Calculated properties

Task: estimate the PBEsol result for the jump of one solute Al atom into a neighboring Ag vacancy in Ag in Fm-3m (2.9 Å jump with fractional vector 0, 0.5, 0.5) (remark: not checked against measurements).
Answer: migration barrier 0.52 eV

Q: What does PBEsol give for the exchange of a solute Ir atom with a neighboring Ta vacancy in Ta in Im-3m (hop length 2.86 Å, hop vector (0.5, 0.5, 0.5) in units of the lattice vectors a, b, c) (remark: not checked against measurements)?
A: The migration barrier is 1.50 eV.

Task: estimate the PBEsol result for the jump of one solute Mn atom into a neighboring Al vacancy in Al in Fm-3m (2.83 Å jump with fractional vector 0, 0.5, 0.5) (remark: not checked against measurements).
Answer: migration barrier 1.13 eV

Task: estimate the r²SCAN result for the exchange of a solute Ag atom with a neighboring Rh vacancy in Rh in Fm-3m (hop length 2.69 Å, hop vector (0, 0.5, 0.5) in units of the lattice vectors a, b, c) (remark: not checked against measurements).
Answer: migration barrier 0.94 eV

Task: estimate the r²SCAN result for the jump of one solute Zn atom into a neighboring Ru vacancy in Ru in P63/mmc (2.7 Å jump with fractional vector 1, 1, 0) (remark: not checked against measurements).
Answer: migration barrier 0.87 eV

Task: estimate the r²SCAN result for the exchange of a solute Ti atom with a neighboring Cu vacancy in Cu in Fm-3m (hop length 2.53 Å, hop vector (0, 0.5, 0.5) in units of the lattice vectors a, b, c) (remark: not checked against measurements).
Answer: migration barrier 0.43 eV

Q: What does RPBE give for the exchange of a solute Co atom with a neighboring Nb vacancy in Nb in Im-3m (hop length 2.86 Å, hop vector (0.5, 0.5, 0.5) in units of the lattice vectors a, b, c) (remark: not checked against measurements)?
A: The migration barrier is 1.01 eV.

Task: estimate the PBEsol result for the exchange of a solute Sb atom with a neighboring W vacancy in W in Im-3m (hop length 2.74 Å, hop vector (0.5, 0.5, 0.5) in units of the lattice vectors a, b, c) (remark: not checked against measurements).
Answer: migration barrier 0.47 eV

Q: What does r²SCAN give for the vacancy-mediated Al self-diffusion jump in Zr-Al compound ZrAl in Cmcm (hop length 2.64 Å, hop vector (0, -0.14, 0.5) in units of the lattice vectors a, b, c) (remark: not checked against measurements; not relaxed in its magnetic state)?
A: The migration barrier is 1.12 eV.